Calculated properties

DyCuS2 in Pnma was studied in r2SCAN, where its elastic modulus c44 equals 24.0 GPa, its elastic modulus c55 equals 44.2 GPa and its elastic modulus c66 equals 24.9 GPa.
Sb8Se3 in R-3m was studied in r2SCAN+rVV10, where its elastic modulus c11 equals 95.2 GPa, its elastic modulus c12 equals 30.1 GPa, its elastic modulus c13 equals 26.1 GPa, its elastic modulus c33 equals 34.8 GPa, its elastic modulus c44 equals 32.5 GPa and its elastic modulus c14 equals -17.3 GPa.
La2Ag3Sn2 in C2/m was studied in r2SCAN, where its elastic modulus c46 equals -8.5 GPa.
SrNi2Al9 in P6/mmm was studied in r2SCAN, where its elastic modulus c11 equals 160 GPa, its elastic modulus c12 equals 69.2 GPa, its elastic modulus c13 equals 40.9 GPa, its elastic modulus c33 equals 171 GPa and its elastic modulus c44 equals 59.7 GPa.
Within r2SCAN, SrLaRh2N2 in P-4m2 is found to have an elastic modulus c11 of 312 GPa, an elastic modulus c12 of 71.8 GPa, an elastic modulus c13 of 58.1 GPa, an elastic modulus c33 of 144 GPa, an elastic modulus c44 of 33.2 GPa and an elastic modulus c66 of 24.8 GPa.
Within r2SCAN+rVV10, C9H11NOS in P-1 is found to have an elastic modulus c24 of -1.1 GPa, an elastic modulus c25 of -0.1 GPa, an elastic modulus c26 of 0.8 GPa, an elastic modulus c34 of 5.0 GPa, an elastic modulus c35 of -3.2 GPa and an elastic modulus c36 of -1.7 GPa.
Within r2SCAN, Sr5Pd2Sn in I4/mcm is found to have an elastic modulus c11 of 49.0 GPa, an elastic modulus c12 of 27.3 GPa, an elastic modulus c13 of 22.2 GPa, an elastic modulus c33 of 43.4 GPa, an elastic modulus c44 of 18.4 GPa and an elastic modulus c66 of 15.6 GPa.
Within r2SCAN, pyrochlore Lu2Ti2O7 is found to have an elastic modulus c11 of 380 GPa, an elastic modulus c12 of 126 GPa and an elastic modulus c44 of 102 GPa.